compound & symmetry & theory & result \\
\hline
TlPO2F2 & Cmcm & r2SCAN+rVV10 & calculated minimum direct band gap 4.48 eV; calculated fundamental gap including spin–orbit effects 4.20 eV \\
rubidium lanthanum yttrium sulfide (Rb2LaYS4) & P2/m & hybrid DFT (HSE06) & calculated minimum direct band gap 3.31 eV; calculated fundamental gap including spin–orbit effects 3.28 eV \\
AgCuHgSnTe4 & I-4 & hybrid DFT (HSE06) & calculated minimum direct band gap 0.29 eV; calculated fundamental gap including spin–orbit effects 0.00 eV \\
Fr3(B12H12)I & R-3m & hybrid DFT (HSE06) & calculated minimum direct band gap 5.28 eV; calculated fundamental gap including spin–orbit effects 5.00 eV; calculated minimum direct band gap with spin-orbit coupling 5.00 eV \\